First-principles data

Task: estimate the RPBE ΔSCF on r²SCAN+rVV10 geometries result for a C atom (in C2H6ClSi; bonded to 3 H and Si; one of 2 alike) of reacted SiMe2Cl2 (split into C2H6ClSi (on Ir and O) and Cl (on Ir)) on Ir(111) slab with a p(2×2) array of O adatoms in threefold fcc positions (¼ monolayer) (adsorbed at a surface density of 0.98 × 10¹⁴ per cm²) (remark: not checked against measurements; other products may be lower).
Answer: core-level C 1s binding-energy shift (relative to C bonded to 3 H and Si in gaseous SiMe2Cl2, after adding the adsorbate-free surface's work function) -1.28 eV